Compound; System; Functional; Remark; Result
β-Si3N4(0001) with 6.0 NH2 and 6.0 NH per nm²; "Si atom (in Cl4Si2; bonded to 3 Cl and Si, and to N of the surface) of the adsorbed product of the step N-H* + N-Si(SiCl3)Cl2* → (N)2Si(SiCl3)Cl* + HCl (earlier: Si2Cl6 binds at N-H and loses Cl as HCl; SiCl3 = trichlorosilyl), coverage 0.67 per nm²"; r2SCAN on r2SCAN+rVV10 geometries; the product may have lower forms; "Bader charge of Si (ground state) 2.21 e; Bader charge of Si (with the core hole, counting its charge) 1.28 e; adsorbate's gain of Bader electrons with the core hole (which overstates the charge transfer) 0.36"
(OH + H)/Si(100)-(2×1) (one pair per dimer, all OH on one side of the row); "Si atom (in SiH3; bonded to 3 H, and to Si of the surface) of reacted Si2H6 (split into SiH3 (on Si) and H4OSi (with OH from the slab, with no bond to the surface)), coverage 0.85 per nm²"; r2SCAN on r2SCAN+rVV10 geometries; other products may be lower; "Bader charge of Si (ground state) 1.95 e; Bader charge of Si (with the core hole, counting its charge) 0.87 e; adsorbate's gain of Bader electrons with the core hole (which overstates the charge transfer) 0.86"
alpha-quartz SiO2; vacancy–Mg defect pair (V(O)–Mg(Si)), charge -2; r2SCAN; the vacancy's electrons may be shared out unevenly; "Bader charge of Si (one atom 2.0 Å from the defect's centre) 1.74 e; Bader charge of O (one atom 2.2 Å from the defect's centre) -1.59 e; Bader charge of O (mean over 2 atoms 2.3 Å from the defect's centre) -1.59 e; Bader charge of O (one atom 3.0 Å from the defect's centre) -1.62 e; Bader charge of O (one atom 3.2 Å from the defect's centre) -1.63 e; Bader charge of Si (one atom 3.3 Å from the defect's centre) 3.21 e"